First-principles data

According to DFT-PBEsol, FeRhPt₄ [No. 38] (with the lattice vectors of FeRhNi₄) has an electronic DOS in a window of about ±0.2 eV centered on the Fermi energy of 1.048 states/eV per atom, a spin polarisation of the electronic states near the Fermi level of 23.46 % and a largest local magnetic moment (spin contribution) of 2.425 μB.

According to DFT-r2SCAN, Sc2Ga2SnO8 [C2/m] has an average nearest-neighbor distance at the 4-coordinate Sc site of 2.036 angstrom.

According to DFT-PBEsol, Mo₂FeGaN [No. 123] (with the lattice vectors of Cr₂FeGaN) has a transverse wave speed cT in a polycrystalline solid of 4.401 km s⁻¹ and a θD^el of 668.5 K.

At the HISS level, Ni₃Pd₃AgBi [No. 38] (FM spin arrangement) shows a magnetic moment per atom of 0.4 Bohr magnetons per atom.

At the DFT-HSE06 level, Ir3RuTe8 [R-3] shows a calculated bandgap of 0.0 eV.

According to DFT-r2SCAN, hcp Cu [P63/mmc] has a lowest optical-branch frequency at the BZ center (negative for an imaginary mode) of 114.7 cm-1.

At the PET-MAD-S 1.6 (machine-learned potential) level, CaLi₄P₂ [No. 65] (remark: without LO-TO splitting) shows a top zone-centre optical mode of 411 cm-1.

According to DFT-r2SCAN, FeCo₅Ga₄ [No. 123] (+0.8% biaxial strain parallel to (100)) has an electronic DOS in a window of about ±0.2 eV centered on the Fermi energy of 0.342 states/eV per atom, a spin polarisation of the electronic states near the Fermi level of 42.02 % and a largest local magnetic moment (spin contribution) of 2.985 μB.

According to DFT (LDA), BaVNiP₂ [No. 119] has a magnetic moment per atom of 0.2 Bohr magnetons per atom.

According to PBEsol+SOC, PuIn₂ [No. 65] (+1.5% biaxial strain parallel to (100)) (remark: not the ground state) has a magnetic moment per atom of 0.0 Bohr magnetons per atom.

According to DFT-r2SCAN, Co2Se3 [P21/m] (+1% uniaxial strain along [001]) has a calculated bandgap of 0.0 eV.

According to EAM (force field), Fe₂Pd₈Pt [No. 12] has a compression modulus of 193 GPa.

At the r2SCAN+SOC level, Ag2CuAu9 [C2/m] (+1.5% biaxial strain in the (100) plane) shows an electronic DOS in a window of about ±0.4 eV centered on the Fermi energy of 0.263 states/eV per atom.

At the HSE06+D3 level, Ga₇AlTe₂Se₆ [No. 156] (external pressure of 6 GPa) shows a calculated minimum direct energy gap of 1.755 eV.

At the HSE12 level, SrLa2RuO6 [R-3] shows a magnetic moment per atom of 0.2 Bohr magnetons per atom.

According to OFR2, Hf₂CrNi [No. 123] has an electronic DOS in a window of about ±0.2 eV centered on the Fermi energy of 0.909 states/eV per atom, a mean Fermi speed of 3.242 10⁵ m/s, a spin polarisation of the electronic states near the Fermi level of -36.44 % and a largest local magnetic moment (spin contribution) of 1.080 μB.

According to r2SCAN+D3(BJ), ReSSe [Pm] (on the lattice of WSSe) has a mean nearest-neighbour (NN) spacing of 2.425 angstrom and an average nearest-neighbor distance at the 6-coordinate Re site of 2.472 angstrom.

According to DFT-r2SCAN, ZnO [P3m1] (+3.6% biaxial strain in the (0001) plane, other dimensions held) has a mean nearest-neighbour (NN) spacing of 2.020 angstrom, a minimum distance from O to its nearest neighbors of 2.013 angstrom and a longest center-to-vertex distance in the O coordination polyhedron of 2.028 angstrom.

According to DFT-r2SCAN, Lu₂NiIrAl₄ [No. 38] (+3% biaxial strain parallel to (010)) has an electronic DOS in a window of about ±0.2 eV centered on the Fermi energy of 0.458 states/eV per atom, an energy difference ΔE with respect to the unstrained lattice of 14.41 meV per atom and a mean biaxial stress (tension positive) of 4.235 GPa.

At the DSH level, CdH₁₂TeO₉ [No. 146] (external pressure of 1.5 GPa) shows a calculated minimum direct energy gap of 7.916 eV.

At the DFT-r2SCAN level, Rb₂MgIBr₃ [No. 71] (external pressure of 1.5 GPa) shows a unit-cell parameter a of 5.218 angstrom, a lattice parameter b of 5.588 angstrom, a c-axis lattice parameter of 16.80 angstrom, a density of 3.810 g/cm^3 and a mean nearest-neighbour (NN) spacing of 2.843 angstrom.

At the DFT-PBEsol level, scheelite-type BaMoO₄ [No. 88] (uniaxial [100] strain of +3%, laterally clamped) shows a directionally averaged hole effective mass (harmonic mean) of 3.137 m_0, an energy difference ΔE with respect to the unstrained lattice of 3.686 meV per atom and an axial stress under uniaxial loading (tensile positive) of 2.714 GPa.

According to DFT-PBEsol, Co₂Pd₃Pt₄ [No. 12] (with the lattice vectors of Co₂Pd₃Ni₄) has a mean nearest-neighbour (NN) spacing of 2.491 angstrom and an average nearest-neighbor distance at the 12-coordinate Pt site of 2.573 angstrom.

At the DFT-HSE06 level, Y₇Ni₂TeSe [No. 44] (uniaxial strain ε = +1% along [001]) shows a volume per atom of 26 A^3/atom.